Calculated properties

formula	symmetry	system	functional	remark	surface energy [J/m²]
ScNbC2 (10-10)	#166	t_film = 3.7 Å	SevenNet-l3i5 (machine-learned potential)	-	2.40
TiV4Si3	I4/mcm	(101) surface, 4.2 Å film	DFT-r2SCAN	doubtful: it includes the strain energy of another functional's geometry	2.16
BeGeAs2 (11-20)	#160	t_film = 7.6 Å	SevenNet-l3i5 (machine-learned potential)	-	0.58
hexagonal La2O3	P-3m1	(0001) surface, 6.2 Å film	DFT-PBE	-	0.64
HfZrCN	P3m1	(11-20) surface, 4.8 Å film	SevenNet-l3i5 (machine-learned potential)	-	2.56
iron palladium (FePd)	#166	(11-20) slab, t_film = 5.4 Å	MEAM (force field)	-	2.01
TiPtSi2	Pmn21	(100) surface, 3.5 Å film	DFT-PBEsol	-	1.67
Ga2AlP2As (11-20)	#156	t_film = 7.8 Å	PET-MAD-S 1.6 (machine-learned potential)	-	0.84
t-hafnium dioxide (100)	-	t_film = 10.8 Å	MACE-MPA-0 (machine-learned potential)	-	1.01
PtHg2GaPb2 (11-20)	#166	t_film = 9.5 Å	DFT-r2SCAN	doubtful: it includes the strain energy of another functional's geometry	0.52
cubic rubidium hexabromostannate(IV)	-	(111) slab, t_film = 19.1 Å	revPBE+D3(BJ)	doubtful: it includes the strain energy of another functional's geometry	0.18
TiGe2O6 (001)	#5	t_film = 11.6 Å	DFT-PBEsol	-	0.72